* MgPb$_2$Se$_3$ (space group P$\bar{3}$m1): r²SCAN average volume per atom 26.4 Å³ per atom
* LuSc3S4F4 (space group I4mm): r²SCAN wavenumber of the lowest-lying optical phonon at the Brillouin zone centre (negative if imaginary) 97.82 1/cm
* BaSrSn$_4$As$_4$ (space group P2/m): rVV10 average volume per atom 30.2 Å³ per atom
* β-Y$_2$Si$_2$O$_7$: PET-OMAD-S (machine-learned potential) bulk modulus B$_0$ 141 GPa [measured: Y2Si2O7 (γ, P21/c): bulk modulus = 112 GPa (ceramic)]
* intermetallic DyAu3Ga2 (space group P6/mmm, no. 191): MACE-MPA-0 (machine-learned potential) (remark: without LO-TO splitting) ω$_{max}$(Γ) 212 1/cm
* SrMgPtGe2 (space group I-4m2), +1.5% biaxial strain in the (001) plane: r²SCAN N(E) within ~0.2 eV of E$_F$ 0.335 states/eV per atom, E$_{strain}$ 3.709 meV/atom, average in-plane stress (tensile positive) 1.797 GPa
* Sr2Mg3O5 (space group Immm), -0.8% uniaxial strain along [001]: r²SCAN a-axis lattice constant 3.385 Å, lattice constant b 4.122 Å, lattice constant c 18.43 Å, density 4.239 g/cm^3, average nearest-neighbor distance ⟨d$_{NN}$⟩ 2.127 Å, smallest first-neighbour distance of strontium 2.614 Å
* MoPt4 (space group I4/m), +0.5% biaxial strain in the (001) plane: PET-OMat-S (machine-learned potential) (remark: without LO-TO splitting) ω$_{max}$(Γ) 164 1/cm